DFT results

## (Sc, Nb)-codoped t-HfO<sub>2</sub> (P42/nmc) with dopants on 12.5% and 12.5% of cation sites, respectively, σ = 0, single SQS configuration, Hf<sub>24</sub>Sc<sub>4</sub>Nb<sub>4</sub>O<sub>64</sub>
HSE06 hybrid DFT results
remark: not checked against measurements; the tetragonal cell is distorted, and is tetragonal only on average
calculated band-gap energy (counting any defect levels): 4.91 eV